Crystal, Space group, Case, Theory, Remark, Result
Ag2 Cu1 S4 Sb1, I-42m, "selenium at the sulfur position (SeS), 1 in 16", DFT-LDA, "doubtful: the average over energy may be far from the value at the Fermi level itself, and can even change the other way", density of electronic states g(E) within roughly 0.4 eV on either side of the Fermi level 0.250 states/eV per atom
Co1 Sn1 Ti4(101) surface, P4/mcc, 6.0 Å film, DFT (PBEsol), -, surface energy per unit area 1.67 J m⁻²
Al1 B1 N2, P-4m2, "neutral missing nitrogen atom (VN) (next to 4 Al), 32-atom cell", DFT (PBEsol), -, net μ_spin per cell 0.998 Bohr magnetons; maximum spin magnetic moment on a single atom 0.055 Bohr magnetons
Pt3PdTe8, C2/m, -, DFT (PBEsol), -, density of electronic states g(E) within roughly 0.4 eV on either side of the Fermi level 0.404 states/eV per atom
Bi1 Sb1 Se3, Pmn2_1, "ultrathin sheet, 2 layers", rVV10, -, m_h* (harmonic average over directions) 0.694 m_e
bismuth tantalate (BiTaO4), Cm, "(010) surface plane, 7.9 Å film", DFT-LDA, doubtful: it includes the strain energy of another functional's geometry, surface energy per unit area 0.63 J m⁻²
As5 P1 Y6, C2/m, "neutral missing arsenic atom (VAs) (site 2 of 3), 36-atom cell", DFT (PBEsol), -, density of electronic states g(E) within roughly 0.4 eV on either side of the Fermi level 0.221 states/eV per atom
MgC2, P42/mnm, "As substituting for Mg, 1 in 16", DD-RSH-CAM, -, net μ_spin per cell 1 Bohr magnetons; maximum spin magnetic moment on a single atom 0.355 Bohr magnetons
Zr3Fe2Cu, -, "(110) film, about 9 Å thick", r2SCAN meta-GGA, -, density of electronic states g(E) within roughly 0.2 eV on either side of the Fermi level 0.758 states/eV per atom
S4 Se2 Sn3, C2/m, -, GLLB-SC, -, computed band gap E_g 1.62 eV
Ba4 Ge2 O1, P2_1/m, "tin at the germanium position (SnGe) (site 1 of 2), 1 in 8", PET-OMAD-S (machine-learned potential), -, substitution energy E_sub -0.31 eV
CaYRh4Sn2, P-6m2, "(11-20) surface, 4.4 Å film", r2SCAN meta-GGA, -, surface energy per unit area 1.30 J m⁻²
Ca1 Co5 Zn7, C2, "neutral missing zinc atom (VZn) (next to 1 Ca, 6 Co and 7 Zn), 26-atom cell", HSE06 hybrid DFT, -, density of electronic states g(E) within roughly 0.4 eV on either side of the Fermi level 0.245 states/eV per atom; spin polarization near E_F 16.90 %; net μ_spin per cell 16.12 Bohr magnetons; maximum spin magnetic moment on a single atom 1.988 Bohr magnetons
Cu6 Mn1 Pt2(001) surface, C2/m, 11.1 Å film, r2SCAN+rVV10, not the ground state, density of electronic states g(E) within roughly 0.2 eV on either side of the Fermi level 0.297 states/eV per atom; spin polarization near E_F -6.34 %; maximum spin magnetic moment on a single atom 3.996 Bohr magnetons
Ag1 Cu1 In2 Te4, I-42m, -, r2SCAN meta-GGA, doubtful: the gap is so narrow that the bands may be inverted, m_e* 0.03 m_e
I1 K1 O6 Pt1(11-20) surface, P312, 5.2 Å film, r2SCAN meta-GGA, -, computed band gap E_g 1.42 eV